Task: estimate the HSE result for the (001) surface of Ti4MoC4 (space group I4/m) (6.5 Å film) (remark: doubtful: it includes the strain energy of another functional's geometry).
Answer: surface energy 1.82 J/m²

Task: estimate the LDA result for S replacing P (SP) in Mg2Si2PAs3 (space group C2, No. 5) (site fraction 1/4) (remark: doubtful: it includes the strain energy of another functional's geometry).
Answer: substitution energy 0.07 eV

Q: What does MACE-MPA-0 (machine-learned potential) give for In substituting for Au in CrPd9Au2 (space group P4/mmm) (1 in 4) (remark: not the ground state)?
A: The substitution energy is -1.59 eV.

Q: What does PET-OMAD-S (machine-learned potential) give for GeSiC2 (space group Ama2, No. 40) (remark: doubtful: it relaxed to a cell whose proportions differ from the given one's by over 8%)?
A: The energy of formation is 0.80 eV per atom.

Task: estimate the GGA-PBEsol result for a neutral Zr-on-Ge antisite (next to 6 Hf) in HfZrCGe (space group P-6m2) (32-atom cell).
Answer: density of states within about 0.4 eV of the Fermi level 0.407 states/eV per atom

Q: What does HISS give for a (11-20) slab of intermetallic CoNiCu2 (space group P-6m2, No. 187) (t_film = 3.7 Å) (remark: doubtful: the k-mesh, or the interpolation on it, may be too coarse)?
A: The work function is 4.30 eV.

Q: What does r²SCAN give for Pb replacing In (PbIn) in LiInSi2O6 pyroxene (site fraction 1/4)?
A: The net spin moment of the cell is 1 μB and the largest spin moment on one atom is 0.202 μB.

Q: What does HSE give for a (11-20) slab of barium vanadium ruthenium oxide BaVRuO6 (space group P312, No. 149) (t_film = 7.7 Å) (remark: not the ground state)?
A: The surface energy is 0.25 J/m².

Task: estimate the r²SCAN result for a neutral Al vacancy (VAl) (site 5 of 5) in intermetallic Mo2CoAl9 (space group P1, No. 1) (36 atoms per supercell, pure elements as reference).
Answer: defect formation energy 2.19 eV

Q: What does HSE give for Pb replacing Sn (PbSn) in zinc tin selenide Zn2SnSe4 (space group I-4, No. 82) (site fraction 1/5) (remark: doubtful: it includes the strain energy of another functional's geometry)?
A: The substitution energy is 0.90 eV.

Q: What does GGA-PBEsol give for a neutral I vacancy (VI) in Cs2TcBr4I2 (space group I4/mmm, No. 139) (simulation box of 36 atoms) (remark: doubtful: a missing or small moment may come from starting with too little spin, or none)?
A: The density of states within about 0.4 eV of the Fermi level is 0.804 states/eV per atom.

Task: estimate the GGA-PBEsol result for the chromium titanium niobium nitride CrTi2NbN4 (space group R3m, No. 160).
Answer: density of states within about 0.4 eV of the Fermi level 0.438 states/eV per atom, spin polarisation near the Fermi level 2.16 % and largest spin moment on one atom 1.899 μB